First-principles data

Within transition-state theory on HSE06-D3(BJ)//r²SCAN+rVV10 with a ωB97M-V cluster correction, the reaction GeH4(g) + Cl* → H* + GeH3Cl(g) (exchange with a surface group; the two bonds swap partners) at a surface Si atom on Cl-covered Si(111) (1.15 nm² cell) (remark: not checked against measurements) is found to have a log10 of the reaction rate per free site in s⁻¹ from the gas at 1 Torr and 400 °C of -14.3, a log10 of the reaction rate per free site in s⁻¹ from the gas at 1 Torr and 600 °C of -10.4, a log10 of the reaction rate per free site in s⁻¹ from the gas at 1 Torr and 800 °C of -7.9 and a log10 of the reaction rate per free site in s⁻¹ from the gas at 1 Torr and 1000 °C of -6.2.